{"compound": "CuFeBi", "space_group": "P4/nmm", "system": "-0.8% [001] uniaxial strain", "method": "r2SCAN", "DOS near EF (about ±0.2 eV) [states/eV per atom]": 0.402, "near-EF spin polarization [%]": -23.47, "maximum local spin moment [μB]": 2.949, "orbital contribution to the magnetic moment of the most magnetic element [μB]": 0.097, "energy relative to the unstrained structure [meV atom⁻¹]": 0.118, "stress along the uniaxial loading direction (positive for tension) [GPa]": -0.440}
{"compound": "Ti3TaNb2GeSi2", "space_group": "Cm", "method": "PBEsol", "V/N [A^3/atom]": 15.7}
{"compound": "YVNi4", "space_group": "F-43m", "method": "LDA", "remark": "not the ground state", "DOS near EF (about ±0.2 eV) [states/eV per atom]": 1.599, "near-EF spin polarization [%]": 54.35, "maximum local spin moment [μB]": 1.826}
{"compound": "CdScAu", "space_group": "P-62m", "system": "at the lattice parameters of MgScAu", "method": "HSE06", "DOS near EF (about ±0.2 eV) [states/eV per atom]": 0.617}